Computed values

1. gallium(III) arsenate (GaAsO₄) (C222₁): r2SCANh net magnetic moment μ 0.00 Bohr magnetons per atom
2. In₂SbTe (P4/mmm): r2SCAN+rVV10 net magnetic moment μ 0.00 Bohr magnetons per atom
3. BeGeAs₂ (I4̄2d): r²SCAN net magnetic moment μ 0.00 Bohr magnetons per atom
4. CaAs₂P (P1̄): HSE net magnetic moment μ 0.00 Bohr magnetons per atom